{"formula": "initially bare rutile SnO2(110), after adsorbing 0.8 HF per nm²", "case": "1.29 nm² cell", "xc": "r²SCAN+rVV10", "remark": "from a provisional projection; sensitive to the slab's thickness", "pre-modification mean ICOHP of the back bonds to Sn that survive, at surface O that becomes bonded to 1 added H [eV]": -6.07, "post-modification mean ICOHP of surviving back bonds to Sn at surface O bonded to 1 added H [eV]": -4.13}